Computed values

According to r²SCAN+rVV10, a surface Ru atom (bonded to 6 Al and 4 Ru, and to N and Sn of the adsorbate; 0.2 Å above the adsorbate-free surface's top heavy atom; one of 2 alike) beside intact adsorbed Sn(NMe2)4 on clean (110)-oriented RuAl surface (θ = 1.00 nm⁻²) (remark: partly dissociated, with a bond stretched by over 18%; at best metastable, as a reacted form is lower) has a smallest bond length d(Ru–Al) of 2.60 Å, a length of the longest ruthenium–aluminum bond of 2.81 Å, a minimum Ru–Ru bond length of 2.89 Å, a d<sub>max</sub>(Ru–Ru) of 3.17 Å, a d(Ru–N_ads) of 2.14 Å and a d(Ru–Sn_ads) of 2.93 Å.

According to DFT (PBEsol), TiO<sub>2</sub> (rutile) ((110) film strained 25% of the way to the lattice of RuO2, space group Cmm2, the ideal rutile cell's axes a ≤ b, single domain at 0 K and fixed strain) (remark: the same calculation in r2SCAN+rVV10 missed its lab check; functionals disagree on whether it's polar; the cell is polar, so this may be a frozen ferroelectric's response; its symmetry isn't settled; undoped rutile TiO2 comes out much too soft) has an orientationally averaged static dielectric constant of 394, an out-of-plane static κ of 399, a static κ along the a axis of 326, a static relative permittivity along the b axis of 326 and a c-axis static κ of 530.

At the r²SCAN+rVV10 level, 1T-HfSe<sub>2</sub> monolayer, free-standing, with one top-side Se point vacancy and one Sn atom (at the energy maximum along the penetration reaction coordinate) (remark: the spin state depends on the k-mesh) shows a μ_Sn (Hirshfeld) of 0.00 μB and a net spin moment of 0 μB.

At the optB88-vdW//rev-vdW-DF2 level, loss of one F atom from adsorbed SiFI2 to the surface, forming SiI2* and F*, on Si-terminated TiSi2 (C54) (111) (remark: not checked against measurements) shows a ΔE<sub>r</sub> (each adsorbed species calculated separately) of 0.26 eV.